Cu (space group No. 225), pair of O atoms occupying interstitial sites, supercell, N_sites = 108 by r2SCAN (remark: not checked against measurements) -> binding energy of the lowest-energy configuration found (positive = attractive) 0.344 eV